Computed values

At the ωB97M-V/SMD//B3LYP-D4 with no outer waters level, the monoanion [Y(C2O4)2(H2O)4]⁻ in water solution (dodecahedral, singlet, ligand bound by 4 carboxyl O; ligand, in any protonation state: oxalate) shows a HOMO energy of -9.624 eV, a LUMO energy (may be a diffuse state) of 0.583 eV, a continuum solvation energy of -546.6 kJ/mol and a dipole moment (about the center of mass) of 32.53 D.

At the ωB97M-V/SMD//B3LYP-D4 with no outer waters level, aqueous [Hf(H3SiO4)2(OH)4]²⁻ (octahedral, singlet, ligand bound by 2 O, protonated at O ×6; ligand, in any protonation state: silicate) shows a HOMO energy of -10.110 eV, a LUMO energy (may be a diffuse state) of 0.645 eV, a continuum solvation energy of -790.4 kJ/mol and a dipole moment (about the center of mass) of 7.81 D.

According to ωB97M-V/SMD//B3LYP-D4 with no outer waters, [Sb(C2H4NO2)2(OH)(H2O)] (solvent: water) (distorted pentagonal pyramidal, singlet, ligand bound by 2 amine N and 2 carboxyl O; ligand, in any protonation state: glycinate) has a HOMO energy of -9.232 eV, a LUMO energy (may be a diffuse state) of 0.829 eV, a continuum solvation energy of -227.5 kJ/mol and a dipole moment of 15.08 D.

According to ωB97M-V/SMD//B3LYP-D4 with no outer waters, aqueous [Ca(SO4)(H2O)7] (square antiprismatic, singlet, ligand bound by 1 sulfuryl O; ligand, in any protonation state: sulfate) has a HOMO energy of -9.806 eV, a LUMO energy (may be a diffuse state) of 0.448 eV, a continuum solvation energy of -324.3 kJ/mol and a dipole moment of 27.39 D.

According to ωB97M-V/SMD//B3LYP-D4 with no outer waters, aqueous [WO3(C3H4O3)]²⁻ (distorted trigonal bipyramidal, singlet, ligand bound by 1 alcohol O and 1 carboxyl O; ligand, in any protonation state: L-lactate) has a HOMO energy of -9.558 eV, a LUMO energy (may be a diffuse state) of 1.057 eV, a continuum solvation energy of -840.2 kJ/mol and a dipole moment (about the center of mass) of 6.36 D.

According to ωB97M-V/SMD//B3LYP-D4 with no outer waters, [Mn(C3H4N2)2(H2O)4]2+ in water (octahedral, sextet, ligand bound by 2 ring N, protonated at ring N ×2; ligand, in any protonation state: imidazole) has a HOMO energy of -9.149 eV, a LUMO energy (may be a diffuse state) of 0.432 eV, a continuum solvation energy of -729.1 kJ/mol and a dipole moment (about the center of mass) of 6.03 D.

According to ωB97M-V/SMD//B3LYP-D4 with no outer waters, [Y(C2H7O7P2)(H2O)6]2+ in water (square antiprismatic, singlet, ligand bound by 2 phosphoryl O, protonated at alcohol O and phosphoryl O ×3; ligand, in any protonation state: 1-hydroxyethane-1,1-diphosphonate) has a HOMO energy of -10.424 eV, a LUMO energy (may be a diffuse state) of 0.343 eV, a continuum solvation energy of -954.6 kJ/mol and a dipole moment (about the center of mass) of 22.24 D.

At the ωB97M-V/SMD//B3LYP-D4 with no outer waters level, [Cr(SO4)(OH)(H2O)4] (solvent: water) (octahedral, quartet, ligand bound by 1 sulfuryl O; ligand, in any protonation state: sulfate) shows a HOMO energy of -10.063 eV, a LUMO energy (may be a diffuse state) of 0.505 eV, a continuum solvation energy of -288.8 kJ/mol and a dipole moment of 23.39 D.

At the ωB97M-V/SMD//B3LYP-D4 with no outer waters level, the monoanion [MoO2(C4H4O5)(OH)(H2O)]⁻ in water solution (distorted octahedral, singlet, ligand bound by 1 alcohol O and 1 carboxyl O, protonated at carboxyl O; ligand, in any protonation state: L-malate) shows a HOMO energy of -9.753 eV, a LUMO energy (may be a diffuse state) of 0.434 eV, a continuum solvation energy of -309.7 kJ/mol and a dipole moment (about the center of mass) of 12.28 D.

According to ωB97M-V/SMD//B3LYP-D4 with no outer waters, aqueous [Cr(HSO4)(H2O)5]²⁺ (octahedral, quartet, ligand bound by 1 sulfuryl O, protonated at sulfuryl O; ligand, in any protonation state: sulfate) has a HOMO energy of -11.439 eV, a LUMO energy (may be a diffuse state) of -0.558 eV, a continuum solvation energy of -1148.4 kJ/mol and a dipole moment (about the center of mass) of 29.32 D.

At the ωB97M-V/SMD//B3LYP-D4 with no outer waters level, aqueous [Ti(C2H5NO2)(OH)(H2O)4]²⁺ (octahedral, doublet, ligand bound by 1 carboxyl O, protonated at amine N; ligand, in any protonation state: glycinate) shows a HOMO energy of -8.576 eV, a LUMO energy (may be a diffuse state) of 0.391 eV, a continuum solvation energy of -901.5 kJ/mol and a dipole moment (about the center of mass) of 16.37 D.

According to ωB97M-V/SMD//B3LYP-D4 with no outer waters, aqueous-phase [Co(C3H4N2)(H2O)5]3+ (octahedral, singlet, ligand bound by 1 ring N, protonated at ring N; ligand, in any protonation state: imidazole) (remark: a species may have a lower form) has a HOMO energy of -9.731 eV, a LUMO energy (may be a diffuse state) of -1.366 eV, a continuum solvation energy of -1854.8 kJ/mol and a dipole moment (about the center of mass) of 10.45 D.

At the ωB97M-V/SMD//B3LYP-D4 with no outer waters level, [Ru(C2H3O2)(OH)3(H2O)2] (solvent: water) (octahedral, triplet, ligand bound by 1 carboxyl O; ligand, in any protonation state: acetate) shows a HOMO energy of -9.700 eV, a LUMO energy (may be a diffuse state) of -1.152 eV, a continuum solvation energy of -120.6 kJ/mol and a dipole moment of 6.75 D.

At the ωB97M-V/SMD//B3LYP-D4 with no outer waters level, the monoanion [Ta(C4H3O5)(OH)3]⁻ in water solution (distorted octahedral, singlet, ligand bound by 1 alcohol O and 2 carboxyl O; ligand, in any protonation state: L-malate) shows a HOMO energy of -9.866 eV, a LUMO energy (may be a diffuse state) of 0.811 eV, a continuum solvation energy of -268.8 kJ/mol and a dipole moment (about the center of mass) of 7.75 D.

According to ωB97M-V/SMD//B3LYP-D4 with no outer waters, [Cr(NH2OH)(OH)(H2O)4]2+ in water (octahedral, quartet, ligand bound by 1 O on N, protonated at amine N; ligand, in any protonation state: hydroxylamine) has a HOMO energy of -10.368 eV, a LUMO energy (may be a diffuse state) of 0.357 eV, a continuum solvation energy of -893.8 kJ/mol and a dipole moment (about the center of mass) of 3.93 D.

At the ωB97M-V/SMD//B3LYP-D4 with no outer waters level, the monoanion [Sb(C3H2O4)(OH)4]⁻ in water solution (octahedral, singlet, ligand bound by 2 carboxyl O; ligand, in any protonation state: malonate) shows a HOMO energy of -10.264 eV, a LUMO energy (may be a diffuse state) of 0.279 eV, a continuum solvation energy of -280.9 kJ/mol and a dipole moment (about the center of mass) of 7.51 D.